formula; system; functional; result
SiHCl3 + Ga(CH3)3 → SiCl3CH3 + GaH(CH3)2 ligand-exchange transition state in the gas phase; singlet path; ωB97X-D3(BJ); "Ga-H distance (forming bond) 1.69 Å; Ga-H Mayer bond order (forming bond) 0.42"
GaH2(C2H5) + SiH4 → GaH3 + SiH3CH2CH3 (gas-phase ligand exchange); -; ωB97X-D3(BJ); "Ga-H distance (new bond in the first product) 1.57 Å; Ga-H Mayer bond order (new bond in the first product) 0.96; Hirshfeld charge on the Ga in the first product 0.40 e; Si-C distance (new bond in the second product) 1.87 Å; Si-C Mayer bond order (new bond in the second product) 1.06; Hirshfeld charge on the Si in the second product 0.30 e"